Simulation summary

1. bare TiN(100), one impact of a neutral 25 eV Ar atom, incident along the normal, aimed at a point 0.1 Å from the middle of the widest gap between the top atoms, on a line that passes 1.40 Å from N at the top and 1.58 Å from N at the top, slab at 0 K: RPBE molecular dynamics (remark: not checked against measurements; one trajectory, not a mean) number of the slab's bonds left broken 0.00
2. clean m-HfO2(-111), one impact of a neutral 50 eV Kr atom, incidence along the surface normal, lateral distance 0.80 Å to the O atom 1.2 Å below the top and 1.59 Å to the Hf atom 1.2 Å below the top, slab temperature 0 K: r²SCAN molecular dynamics (remark: not checked against measurements; one trajectory, not a mean) number of the slab's bonds left broken (between the atoms that remain, after relaxing) 9, number of new bonds in the slab (between the atoms that remain, after relaxing) 10
3. α-Al2O3(0001) covered by 15.3 bridging OH groups per nm², one impact of a neutral 25 eV Ar atom, normal incidence, aimed 0.1 Å from the highest Al atom, on a line passing 1.63 Å from an H 0.8 Å above the top and 1.67 Å from an H 0.8 Å above the top, slab at 0 K: r²SCAN molecular dynamics (remark: not checked against measurements; one trajectory, not a mean) number of the slab's bonds left broken 0.00
4. bare Cu(111), one impact of a neutral 50 eV Ar atom, incident along the normal, on a line that passes 0.71 Å from Cu at the top and 1.90 Å from Cu at the top, slab at 0 K: RPBE molecular dynamics (remark: not checked against measurements; one trajectory, not a mean) number of the slab's bonds left broken (between the atoms that remain, after relaxing) 30, number of new bonds in the slab (between the atoms that remain, after relaxing) 15